DFT results

| crystal | space group | system | theory | remark | B_0 [GPa] | lab value |
|---|---|---|---|---|---|---|
| MnFe8Pd3 | Pmmm | - | PBEsol | - | 189 | - |
| Sc₄RuAg₃ | P4/mmm | - | r²SCAN | - | 99 | - |
| VPd₄Si₅ | P3m1 | - | MACE-MPA-0 (machine-learned potential) | - | 131 | - |
| C₄Br₄S₃ | P1̄ | on the lattice of C4Cl4S3 | rVV10 | - | 29 | - |
| hcp Kr | P63/mmc | at 1.5 GPa | rVV10 | - | 15 | Kr (fcc, Fm-3m) at ambient pressure: bulk modulus 3.5 GPa (0 K, adiabatic) |
| Ag₂FeCuP₂O₈ | P4̄ | on the lattice of Ag2FeCuAs2O8 | PBEsol | - | 46 | - |
| Pu₂Au₂In | P4/mbm | - | PBEsol | not the ground state | 84 | - |
| CaN₆ | P2₁/m | - | PET-OMat-S (machine-learned potential) | doubtful: the cell is unstable against strain in DFT | 20 | CaN6 (Fddd): bulk modulus 31 GPa |
| Sc₃Pd₂Cu | P3̄m1 | - | r²SCAN | - | 112 | - |
| Sc₁₀CoRu | P1̄ | - | MACE-MPA-0 (machine-learned potential) | - | 57 | - |
| Pb₄Mg₂Se₅Te | P3̄m1 | - | HSE06 | - | 53 | - |
| Co₂PtNi₄ | Imm2 | - | SevenNet-l3i5 (machine-learned potential) | - | 241 | - |